DFT results

- tetragonal AlGaMg (No. 107): HSE12s (remark: without LO-TO splitting) highest-frequency Γ mode without LO–TO splitting 255 1/cm
- rhombohedral HgRb4P2 (No. 166): MACE-MPA-0 (machine-learned potential) Hill-averaged shear modulus GH 6.32 GPa, Young's modulus E in the Hill approximation 16.49 GPa, elastic stiffness coefficient c11 23.76 GPa, elastic stiffness coefficient c12 10.04 GPa, elastic stiffness coefficient c13 6.86 GPa, elastic stiffness coefficient c33 31.60 GPa
- monoclinic Ge4S5Se3 (No. 6): OFR2 (remark: doubtful: it includes the strain energy of another functional's geometry) enthalpy of formation -0.24 eV atom⁻¹
- trigonal Be2Cd6Se5Te3 (No. 156): r2SCAN meta-GGA mean atomic volume 28.1 Å³ per atom
- tetragonal PdMoTa4 (No. 123): MACE-MPA-0 (machine-learned potential) (remark: without LO-TO splitting) highest-frequency Γ mode without LO–TO splitting 195 1/cm
- monoclinic Mg2Si2P3As (No. 5): PET-OMAD-S (machine-learned potential) mean atomic volume 21.3 Å³ per atom
- rhombohedral InTiSeS (No. 160), in the unit cell of ZrInSeS: r2SCAN meta-GGA mean NN distance 2.739 angstrom, Ti-site bond length averaged over the 6 nearest neighbours 2.552 angstrom
- HfPtS2Se2 (P-3m1): HSE06+D3(BJ) calculated energy gap 0.56 eV
- AuBe5-type Ni5Zr: SevenNet-0 (machine-learned potential) (remark: without LO-TO splitting) highest-frequency Γ mode without LO–TO splitting 394 1/cm
- tetragonal TbOF (No. 129): r2SCAN meta-GGA net spin moment 2.00 Bohr magnetons per atom
- cubic RhRuZrMg (No. 216): r2SCAN meta-GGA λ 0.268, mean free path of electrons at 300 K 10.34 nm
- AuGeAs2 (C2/m), +2% biaxial strain in the (100) plane: r2SCAN meta-GGA mean atomic volume 20.9 Å³ per atom
- Sn3Ge8Pb (P3m1), -1.5% biaxial strain in the (11-20) plane: MACE-MPA-0 (machine-learned potential) mean atomic volume 27.1 Å³ per atom
- rhombohedral CaBaPI (No. 160): PET-OMat-S+D3(BJ) (machine-learned potential) compression modulus 32 GPa
- ScInS2 (R3m): HSE06 hybrid DFT mean atomic volume 22.8 Å³ per atom
- tetragonal Ga5P4As (No. 82): DFT (PBEsol) hole effective mass (harmonic mean over directions) 0.184 m0, Hill-averaged shear modulus GH 51.04 GPa, Young's modulus E in the Hill approximation 126.7 GPa, elastic stiffness coefficient c11 139.8 GPa, elastic stiffness coefficient c12 47.35 GPa